DFT results

| crystal | space group | case | functional | remark | result |
|---|---|---|---|---|---|
| tetragonal TiSrO$_{3}$ | I4/mcm | Sr vacancy defect, charge -1, spin 1/2, about C1 symmetry, nucleus: O with 2 Ti at 1.89 to 2.06 Å and 2 Sr at 2.64 to 2.74 Å, 2.71 Å from the atom with the most spin, mean of 2 alike | DD-PBE0 on HSE06 geometries | this charge is never the stable one; some of the distortion may be the host's own | ¹⁷O Fermi contact term -5.69 MHz; uniaxial hyperfine constant b of the oxygen-17 nucleus (A∥ = a + 2b) -8.18 MHz; ¹⁷O NQCC -1.30 MHz; atomic spin population (Voronoi partitioning) 0.048 electrons |
| InGaZnO4 | P2/m | Si on Ga's site next to interstitial O, Ga and Zn ordered in rows, charge 0, spin 1/2, about C1 symmetry, nucleus: O with 2 Ga at 1.82 to 2.11 Å and 2 Zn at 1.98 to 2.00 Å, 2.53 Å from the atom with the most spin | PBEsol on HSE06 geometries | this charge is never the stable one | ¹⁷O Fermi contact term -13.7 MHz; uniaxial hyperfine constant b of the oxygen-17 nucleus (A∥ = a + 2b) -4.11 MHz; ¹⁷O NQCC -2.10 MHz; atomic spin population (Voronoi partitioning) 0.025 electrons |
| monoclinic HfO$_{2}$ | - | defect pair of a Mg atom occupying a Hf lattice site and an O vacancy defect, charge -1, spin 1/2, on the O site with 3 Hf at a mean 2.08 Å, about C1 symmetry, nucleus: O with 3 Hf at 2.08 to 2.21 Å and 1 Mg at 2.33 Å, 4.43 Å from the atom with the most spin | HSE06 | - | ¹⁷O Fermi contact term -14.1 MHz; uniaxial hyperfine constant b of the oxygen-17 nucleus (A∥ = a + 2b) -4.04 MHz; ¹⁷O NQCC 1.51 MHz; quadrupole asymmetry parameter 0.29; atomic spin population (Voronoi partitioning) 0.050 electrons; s-projected spin magnetization within the atom's PAW sphere 0.002 electrons |
| hexagonal La$_{2}$O$_{3}$ | P$\bar{3}$m1 | oxygen divacancy, charge -3, spin 3/2, on the O site with 4 La at a mean 2.39 Å and the O site with 4 La at a mean 2.39 Å, about C2h symmetry, nucleus: O with 4 La at 2.35 to 2.45 Å, 4.59 Å from the atom with the most spin, mean of 2 alike | HSE06 | the ground state is unsure | ¹⁷O Fermi contact term -0.76 MHz; uniaxial hyperfine constant b of the oxygen-17 nucleus (A∥ = a + 2b) -0.84 MHz; atomic spin population (Voronoi partitioning) 0.041 electrons; p-projected spin magnetization within the atom's PAW sphere 0.011 electrons |
| alpha-quartz SiO2 | P3221 | Sn on Si's site next to interstitial O, charge +2, spin 1, about C1 symmetry, nucleus: O with 1 Si at 1.62 Å and 1 Sn at 1.94 Å, 2.61 Å from the atom with the most spin | r²SCAN on HSE06 geometries | in a test radical the isotropic part was over 25% off the all-electron value | ¹⁷O Fermi contact term -4.11 MHz; uniaxial hyperfine constant b of the oxygen-17 nucleus (A∥ = a + 2b) -3.28 MHz |
| monoclinic ZrO2 | P21/c | Ge on Zr's site, charge -1, spin 1/2, about C1 symmetry, nucleus: O with 3 Zr at 2.10 to 2.17 Å, 2.57 Å from the atom with the most spin | r²SCAN on HSE06 geometries | this charge is never the stable one; in a test radical the isotropic part was over 25% off the all-electron value | ¹⁷O Fermi contact term -60.0 MHz; uniaxial hyperfine constant b of the oxygen-17 nucleus (A∥ = a + 2b) -9.66 MHz |
| α-Al$_{2}$O$_{3}$ | R$\bar{3}$c | Fe atom occupying an Al lattice site, charge +2, spin 3/2, about C3 symmetry, nucleus: O with 1 Fe at 1.80 Å and 3 Al at 1.93 to 2.13 Å, 1.8 Å from the atom with the most spin, mean of 3 alike | DD-PBE0 on HSE06 geometries | - | ¹⁷O Fermi contact term -7.34 MHz; uniaxial hyperfine constant b of the oxygen-17 nucleus (A∥ = a + 2b) 7.21 MHz; ¹⁷O NQCC -6.51 MHz; atomic spin population (Voronoi partitioning) 0.043 electrons |
| zircon-type HfSiO$_{4}$ | - | defect pair of an O vacancy defect and H at an interstitial site, charge 0, spin 1/2, about Cs symmetry, nucleus: O with 1 Si at 1.62 Å and 2 Hf at 2.10 to 2.25 Å, 5.74 Å from the atom with the most spin | DD-PBE0 on HSE06 geometries | this charge is never the stable one | ¹⁷O Fermi contact term -20.5 MHz; uniaxial hyperfine constant b of the oxygen-17 nucleus (A∥ = a + 2b) -0.97 MHz; ¹⁷O NQCC -2.98 MHz; atomic spin population (Voronoi partitioning) 0.012 electrons |
| beta-Ga2O3 | C2/m | Cu on Ga's site, charge -1, spin 1/2, on the Ga site with 6 O at a mean 2.00 Å, about C1 symmetry, nucleus: O with 2 Ga at 1.80 to 1.89 Å and 1 Cu at 2.05 Å, 2.05 Å from the atom with the most spin | HSE06 | - | ¹⁷O Fermi contact term -17.7 MHz; uniaxial hyperfine constant b of the oxygen-17 nucleus (A∥ = a + 2b) -6.09 MHz; atomic spin population (Voronoi partitioning) 0.029 electrons; s-projected spin magnetization within the atom's PAW sphere 0.002 electrons; p-projected spin magnetization within the atom's PAW sphere 0.026 electrons |
| rutile TiO$_{2}$ | P4$_{2}$/mnm | Fe atom occupying a Ti lattice site, charge +1, spin 3/2, about C2v symmetry, nucleus: O with 3 Ti at 1.93 to 1.98 Å, 3.49 Å from the atom with the most spin, mean of 2 alike | PBEsol on HSE06 geometries | this charge is never the stable one; the ground state is unsure | ¹⁷O Fermi contact term -0.66 MHz; uniaxial hyperfine constant b of the oxygen-17 nucleus (A∥ = a + 2b) -0.48 MHz; ¹⁷O NQCC 0.98 MHz; atomic spin population (Voronoi partitioning) 0.013 electrons |
| sinoite (Si$_{2}$N$_{2}$O) | - | P atom occupying a Si lattice site, charge 0, spin 1/2, about C1 symmetry, nucleus: O with 2 Si at 1.61 Å, 3.82 Å from the atom with the most spin | PBEsol on HSE06 geometries | this charge is never the stable one | ¹⁷O Fermi contact term -9.21 MHz; uniaxial hyperfine constant b of the oxygen-17 nucleus (A∥ = a + 2b) -0.69 MHz; ¹⁷O NQCC -4.90 MHz; atomic spin population (Voronoi partitioning) 0.008 electrons |
| wurtzite ZnO | P63mc | Mg on Zn's site next to a vacancy of Zn, charge +1, spin 3/2, about Cs symmetry, nucleus: O with 3 Zn at 2.01 to 2.02 Å, 3.63 Å from the atom with the most spin | DD-PBE0 on HSE06 geometries | - | ¹⁷O Fermi contact term -16.9 MHz; uniaxial hyperfine constant b of the oxygen-17 nucleus (A∥ = a + 2b) -40.5 MHz; ¹⁷O NQCC -12.8 MHz; atomic spin population (Voronoi partitioning) 0.826 electrons |
| rock-salt MgO | - | defect pair of a N atom occupying an O lattice site and a Mg vacancy defect, charge -2, spin 1/2, about C4v symmetry, nucleus: O with 5 Mg at 1.97 to 2.05 Å, 3.11 Å from the atom with the most spin, mean of 4 alike | DD-PBE0 on HSE06 geometries | - | ¹⁷O Fermi contact term -3.82 MHz; uniaxial hyperfine constant b of the oxygen-17 nucleus (A∥ = a + 2b) -1.91 MHz; ¹⁷O NQCC 1.44 MHz; atomic spin population (Voronoi partitioning) 0.010 electrons |
| ordered Hf$_{0.5}$Zr$_{0.5}$O$_{2}$ | Pc | defect pair of an O interstitial and an O interstitial, polar orthorhombic phase, Hf and Zr in alternate (001) planes, charge +1, spin 1/2, about C1 symmetry, nucleus: O with 2 Hf at 2.04 to 2.15 Å and 1 Zr at 2.19 Å, 2.44 Å from the atom with the most spin | r²SCAN on HSE06 geometries | this charge is never the stable one; in a test radical the isotropic part was over 25% off the all-electron value | ¹⁷O Fermi contact term -10.6 MHz; uniaxial hyperfine constant b of the oxygen-17 nucleus (A∥ = a + 2b) -12.4 MHz |
| c-In$_{2}$O$_{3}$ | - | Ru atom occupying an In lattice site, charge +2, spin 3/2, on the In site with 6 O at a mean 2.18 Å, about S6 symmetry, nucleus: O with 4 In at 2.11 to 2.25 Å, 4.01 Å from the atom with the most spin, mean of 6 alike | PBEsol on HSE06 geometries | - | ¹⁷O Fermi contact term -0.78 MHz; uniaxial hyperfine constant b of the oxygen-17 nucleus (A∥ = a + 2b) -0.44 MHz; ¹⁷O NQCC 1.63 MHz; atomic spin population (Voronoi partitioning) 0.008 electrons |